Calculated properties

Task: estimate the r²SCAN+D3(BJ) result for a sheet of Ga4TeSeS2 (Pm) (1 layer) (remark: doubtful).
Answer: electron affinity 3.61 eV

Q: What does PBEsol give for the (100) surface of Cu2GeSe2Te (Imm2) (4.0 Å film)?
A: The electron affinity is 4.34 eV.

Q: What does r2SCAN give for the (11-20) surface of LiRaFeF6 (P312) (10.6 Å film)?
A: The electron affinity is 5.06 eV.

Q: What does LDA give for the Cd3STe2(100) surface (Imm2) (11.1 Å thick)?
A: The electron affinity is 4.47 eV.